Simulation summary

crystal & symmetry & functional & imaginary part of the interband dielectric function at 3 eV & imaginary part of the interband dielectric function at 5 eV \\
\hline
Al3Rh2Ca & Cmcm & DFT-r2SCAN & 6.8 & 7.2 \\
BaSrAu2In2 & P-3m1 & DFT-r2SCAN & 3.1 & 5.6 \\